DFT results

When an O vacancy with added NH near the interface of nitrided SiO2 on the polar faces of 4H-SiC (0.9 Å into the amorphous SiO2 from interface 1, the Si face, (0001), of 4H-SiC against nitrided SiO2) is calculated with DFT-HSE06 (remark: one site in one model; one charge is only metastable; the passivant doesn't stay bonded at the defect; includes a wider rearrangement of the stack; this method missed its lab check), the thermodynamic charge-state transition energy (0/-1) measured from the valence band top of 4H-SiC is 3.73 eV and the thermodynamic charge-state transition energy (0/-2) measured from the valence band top of 4H-SiC is 3.14 eV.